DFT results

| Compound | Case | Method | Smallest silicon-hydrogen bond distance [Å] | Greatest internuclear distance among the silicon–hydrogen bonds [Å] | r_min(Si–Si bond) [Å] | Maximum Si-Si bond length [Å] |
|---|---|---|---|---|---|---|
| gaseous n-Si4H10⁻ | doublet, anion of: tetrasilane | ωB97X-D3(BJ) | 1.501 | 1.514 | 2.382 | 2.457 |